aqueous [Ag(NH₃)₂]⁺ ion, linear, S = 0
functional: ωB97M-V/SMD//B3LYP-D4 with no outer waters
HOMO energy: -9.878 eV
LUMO energy (may be a diffuse state): 0.776 eV
continuum solvation energy: -242.4 kJ/mol
dipole moment (about the center of mass): 0.01 D

[Co(H₂O)₆]2+ cation in aqueous media, octahedrally coordinated, quartet spin state
functional: ωB97M-V/SMD//B3LYP-D4 with no outer waters
HOMO energy: -10.672 eV
LUMO energy (may be a diffuse state): 0.311 eV
continuum solvation energy: -928.8 kJ/mol
dipole moment (about the center of mass): 8.37 D

C₃H₁₁N₂⁺ in water, singlet, protonated at amine N; ligand, in any protonation state: 1,3-diaminopropane
functional: ωB97M-V/SMD//B3LYP-D4 with no outer waters
HOMO energy: -9.732 eV
LUMO energy (may be a diffuse state): 1.217 eV
continuum solvation energy: -258.7 kJ/mol
dipole moment (about the center of mass): 4.58 D

aqueous [RuF(OH)(H₂O)₄]⁺ ion, oct., spin mult. 2
functional: ωB97M-V/SMD//B3LYP-D4 with no outer waters
HOMO energy: -9.278 eV
LUMO energy (may be a diffuse state): -0.290 eV
continuum solvation energy: -418.7 kJ/mol
dipole moment (about the center of mass): 12.35 D

[GeF₅(H₂O)]⁻ in aqueous solution, octahedral, spin multiplicity 1
functional: ωB97M-V/SMD//B3LYP-D4 with no outer waters
HOMO energy: -12.244 eV
LUMO energy (may be a diffuse state): 0.716 eV
continuum solvation energy: -299.1 kJ/mol
dipole moment (about the center of mass): 8.26 D

[TeCl(OH)₃(H₂O)₂] in water, distorted octahedral coordination, spin singlet
functional: ωB97M-V/SMD//B3LYP-D4 with no outer waters
HOMO energy: -9.665 eV
LUMO energy (may be a diffuse state): 0.458 eV
continuum solvation energy: -150.6 kJ/mol
dipole moment: 12.05 D

[CrO(O₂)₂(H₂O)] in water, roughly pentagonal pyramidal, singlet, ligand bound by 4 O; ligand, in any protonation state: peroxide
functional: ωB97M-V/SMD//B3LYP-D4 with no outer waters
HOMO energy: -9.949 eV
LUMO energy (may be a diffuse state): -1.231 eV
continuum solvation energy: -85.9 kJ/mol
dipole moment: 8.19 D

aqueous [Sb(C4H3O6)(OH)]⁻, distorted trigonal pyramidal, singlet, ligand bound by 1 alcohol O and 1 carboxyl O, protonated at alcohol O; ligand, in any protonation state: L-tartrate
functional: ωB97M-V/SMD//B3LYP-D4 with no outer waters
HOMO energy: -9.736 eV
LUMO energy (may be a diffuse state): 0.393 eV
continuum solvation energy: -330.9 kJ/mol
dipole moment (about the center of mass): 18.30 D

[Ti(C₃H₂O₄)(OH)₃(H₂O)]⁻ in aqueous solution, distorted octahedral, singlet, ligand bound by 2 carboxyl O; ligand, in any protonation state: malonate
functional: ωB97M-V/SMD//B3LYP-D4 with no outer waters
HOMO energy: -9.935 eV
LUMO energy (may be a diffuse state): 0.579 eV
continuum solvation energy: -312.9 kJ/mol
dipole moment (about the center of mass): 8.02 D

[Au(OH)₃(H₂O)] in water, square planar, S = 0
functional: ωB97M-V/SMD//B3LYP-D4 with no outer waters
HOMO energy: -10.305 eV
LUMO energy (may be a diffuse state): -0.446 eV
continuum solvation energy: -114.3 kJ/mol
dipole moment: 6.74 D

aqueous N2H6²⁺, singlet, protonated at amine N ×2; ligand, in any protonation state: hydrazine
functional: ωB97M-V/SMD//B3LYP-D4 with no outer waters
HOMO energy: -17.786 eV
LUMO energy (may be a diffuse state): 0.686 eV
continuum solvation energy: -1193.2 kJ/mol
dipole moment (about the center of mass): 0.00 D

aqueous [Bi(NO3)(H2O)7]²⁺, square antiprismatic, singlet, ligand bound by 1 O; ligand, in any protonation state: nitrate
functional: ωB97M-V/SMD//B3LYP-D4 with no outer waters
HOMO energy: -10.468 eV
LUMO energy (may be a diffuse state): 0.313 eV
continuum solvation energy: -1024.4 kJ/mol
dipole moment (about the center of mass): 21.10 D

[TiO(OH)₄]2− in water, distorted square-based pyramid, 2S+1 = 1
functional: ωB97M-V/SMD//B3LYP-D4 with no outer waters
HOMO energy: -9.568 eV
LUMO energy (may be a diffuse state): 0.931 eV
continuum solvation energy: -952.8 kJ/mol
dipole moment (about the center of mass): 0.62 D

aqueous [Ru(CH₃N₅)₂(OH)₂(H₂O)₂]⁺ ion, octahedral, doublet, ligand bound by 2 ring N, protonated at ring N ×2; ligand, in any protonation state: 5-aminotetrazolate
functional: ωB97M-V/SMD//B3LYP-D4 with no outer waters
HOMO energy: -8.844 eV
LUMO energy (may be a diffuse state): -0.110 eV
continuum solvation energy: -300.2 kJ/mol
dipole moment (about the center of mass): 3.14 D

aqueous [In(C3H4N2)2(H2O)4]³⁺, octahedral, singlet, ligand bound by 2 ring N, protonated at ring N ×2; ligand, in any protonation state: imidazole
functional: ωB97M-V/SMD//B3LYP-D4 with no outer waters
HOMO energy: -9.671 eV
LUMO energy (may be a diffuse state): 0.139 eV
continuum solvation energy: -1611.7 kJ/mol
dipole moment (about the center of mass): 3.18 D

aqueous [AuBr2(H2O)2]⁺, square planar, singlet
functional: ωB97M-V/SMD//B3LYP-D4 with no outer waters
HOMO energy: -10.601 eV
LUMO energy (may be a diffuse state): -2.983 eV
continuum solvation energy: -347.5 kJ/mol
dipole moment (about the center of mass): 14.52 D